First-principles data

Formula & Case & Functional & Remark & E$_F$ − E$_V$ [eV] & Electron effective mass from the plasma frequency [m0] & Bare plasma frequency ω$_p$ [eV] \\
\hline
P-4m2 Si$_3$Ge with 0.521% of the Si atoms replaced by P (1.9×10²⁰ cm⁻³) & ordered-alloy host, neutral dopant superlattice, 4 Si nearest neighbors, lattice fixed at the undoped r2SCAN value, -42m site, without SOC & TASK on r2SCAN geometries & the same calculation in HSE06 missed its lab check; another form is close in energy, and other methods may prefer it; the sampled k-points may miss some valleys & 1.010 & 0.445 & 0.764 \\